Calculated properties

Task: estimate the harmonic transition-state theory on optB88-vdW//rev-vdW-DF2 result for the reaction SiH4* → SiH3* + H* on Mo(110) precovered with 5.3 Cl per nm² (1.12 nm² cell) (remark: the same calculation in rev-vdW-DF2 missed its lab check on clean surfaces' barriers; the layer rearranges into a higher form than its reference, and a lower one may exist).
Answer: log10 of the reverse rate coefficient in s⁻¹ per surface site at 300 °C, for unit coverages of the reacting species 8.1 and log10 γ (reaction probability per gas-phase collision with the surface, no blocking by the layer, 300 °C) 0.0

Task: estimate the harmonic transition-state theory on r2SCAN+rVV10//rev-vdW-DF2 result for SiH3CH3* → CH3* + SiH3* on Ru(0001) (remark: the same calculation in rev-vdW-DF2 missed its lab check on barriers; it probably has a faster way to split; only an estimate, as no saddle converged; a reactant or product has no intact minimum).
Answer: log10 of the reverse rate coefficient in s⁻¹ per surface site at 300 °C, for unit coverages of the reacting species 4.9

Task: estimate the harmonic transition-state theory on RPBE//rev-vdW-DF2 result for cleavage of chlorine from surface-bound SiCl3N(CH3)2, with SiCl2N(CH3)2 and Cl both staying adsorbed, on tetragonal MoSi2(112) terminated by silicon (remark: the saddle is mainly another motion than the bond's breaking).
Answer: log10 of the reverse rate coefficient in s⁻¹ per surface site at 300 °C, for unit coverages of the reacting species -6.9 and log10 of the reaction probability per gas-surface collision at 300 °C -18.5